Simulation summary

ZrBe2 [No. 191], structure optimized with r2SCAN
functional: LAK + Boltzmann transport with a constant relaxation time
remark: the same calculation in r2SCAN missed its lab check on Hall coefficients for a constant mean free path; the lattice has imaginary phonons at 295 K in one or more functionals
ordinary Hall coefficient R0 at 295 K in a weak field parallel to a (negative for electron-like carriers): 0.716 ×10⁻¹⁰ m³/C
initial slope dρ_H/dB of the ordinary Hall resistivity at 295 K for B ∥ c (negative if electron-like): 4.02 ×10⁻¹⁰ m³/C
direction-averaged initial slope dρ_H/dB of the ordinary Hall resistivity at 295 K (negative if electron-like): 1.82 ×10⁻¹⁰ m³/C

P-3m1 Pt2Al3(01-12) under a thin melt-quenched TiN layer, 44 atoms/nm² layer, averaged over 2 samples, 151 Å² surface cell
functional: r2SCAN
remark: a learned potential made the layer
average Al–N bond length between deposited atoms and the substrate: 2.00 Å
average Al–Ti bond length between deposited atoms and the substrate: 2.99 Å
average Pt–Ti bond length between deposited atoms and the substrate: 2.92 Å